Simulation summary

1. diamond-cubic Ge (Fd-3m), vacancy of Ge next to interstitial H, at the measured lattice, charge -3, atom: Ge with 4 Ge at 2.49 to 3.18 Å, 2.0 Å from the defect: r2SCAN ground-state partial charge on germanium from Bader analysis 0.08 e, shift in the QTAIM atomic charge of Ge from its value in the defect-free crystal 0.08 e
2. zinc-blende SiGe (F-43m), Ta on Si's site, an ordered alloy, charge +1, atom: Ge with 3 Si at 2.46 to 3.11 Å, 1 Ta at 2.64 Å and 1 Ge at 2.75 Å, 1.7 Å from the defect: r2SCAN (remark: leaves out electrons in basins with no nucleus) ground-state partial charge on germanium from Bader analysis -0.12 e, shift in the QTAIM atomic charge of Ge from its value in the defect-free crystal 0.23 e
3. rutile GeO2 (P42/mnm), vacancy of O, charge 0, atom: Ge with 5 O at 1.90 to 1.94 Å, 1.8 Å from the defect: r2SCAN (remark: the vacancy's electrons may be shared out unevenly) ground-state partial charge on germanium from Bader analysis 1.99 e, shift in the QTAIM atomic charge of Ge from its value in the defect-free crystal -0.59 e
4. indium nitride InN (P6_3mc, #186), Ge_In at the (10-10) IDB* inversion domain boundary, charge +1: r2SCAN Bader charge of Ge at the site nearest the fault plane 2.02 e, d_min(Ge–X) at the site nearest the fault plane, X = any neighboring atom 1.908 Å, QTAIM charge of Ge at a site remote from the fault 2.02 e, shortest interatomic distance to Ge at a site far from the fault 1.908 Å
5. pristine copper (111) substrate, Ge atom (in C3H9GeO3; bonded to 3 O, and to Cu of the surface) of reacted Ge(OMe)4 (split into C3H9GeO3 (on Cu) and CH3O (on Cu)), coverage 1.14 per nm²: r²SCAN on r²SCAN+rVV10 geometries (remark: other products may be lower) initial-state Bader charge of Ge (no core hole) 1.54 e, final-state Bader charge of Ge, including the core-hole charge 1.68 e, gain in QTAIM electron population of the adsorbate due to the core hole (exaggerates the charge transfer) 0.74
6. InP (F-43m), Ge on In's site at the antiphase boundary on (110), after sliding sideways from the ideal structure, charge +1: r2SCAN Bader charge of Ge at the site nearest the fault plane 0.43 e, d_min(Ge–X) at the site nearest the fault plane, X = any neighboring atom 2.374 Å, QTAIM charge of Ge at a site remote from the fault 0.78 e, shortest interatomic distance to Ge at a site far from the fault 2.381 Å